DFT results

We ran r2SCAN+rVV10 on a (011̄2)-oriented surface of LuO₃Tm (space group R3̄) and found that its surface energy γ is 1.54 J/m^2.